Calculated properties

r2SCAN run on Al₄Cu₉La (space group No. 140) finished: average Bader charge of La = 1.56 e, average Bader charge of Cu = -0.80 e, average Bader charge of Al = 1.42 e
r2SCAN run on AlYZn (space group No. 194) finished: average Bader charge of Y = 1.56 e, average Bader charge of Zn = -1.52 e, average Bader charge of Al = -0.04 e
r²SCAN+rVV10 run on Ba₃NP (space group No. 26) finished: average Bader charge of Ba = 1.25 e, average Bader charge of P = -1.91 e, average Bader charge of N = -1.85 e
r2SCAN run on BIn₂OSc₆ (space group No. 225) finished: average Bader charge of Sc = 1.45 e, average Bader charge of In = -2.30 e, average Bader charge of B = -2.54 e, average Bader charge of O = -1.58 e
r²SCAN+rVV10 run on W3MoTe6Se2 (space group P-6m2) finished: average Bader charge of W = 0.71 e, average Bader charge of Mo = 1.11 e, average Bader charge of Te = -0.35 e, average Bader charge of Se = -0.57 e
r²SCAN+rVV10 run on CaIn2As (space group Amm2) finished: average Bader charge of Ca = 1.41 e, average Bader charge of In = 0.01 e, average Bader charge of As = -1.42 e
r²SCAN+rVV10 run on Cl₁₂Cs₄Ge₃Pb (space group No. 229) finished: average Bader charge of Cs = 0.89 e, average Bader charge of Pb = 1.29 e, average Bader charge of Ge = 1.18 e, average Bader charge of Cl = -0.70 e
r2SCAN run on Na3FeS3 (space group P21/c) finished: average Bader charge of Na = 0.86 e, average Bader charge of Fe = 1.13 e, average Bader charge of S = -1.24 e
r2SCAN run on Ba₈InSn₂ (space group No. 12) finished: average Bader charge of Ba = 0.87 e, average Bader charge of In = -2.45 e, average Bader charge of Sn = -2.27 e
r²SCAN+U run on LiMnNaO₃ (space group No. 12) finished: average Bader charge of Na = 0.85 e, average Bader charge of Li = 0.91 e, average Bader charge of Mn = 1.97 e, average Bader charge of O = -1.24 e
r²SCAN+U run on BaF₆SnV (space group No. 1) finished: average Bader charge of Ba = 1.74 e, average Bader charge of Sn = 1.60 e, average Bader charge of V = 1.60 e, average Bader charge of F = -0.82 e
r²SCAN+U run on Co3O2(BO3) (space group Pbam) finished: average Bader charge of Co = 1.46 e, average Bader charge of B = 2.41 e, average Bader charge of O = -1.36 e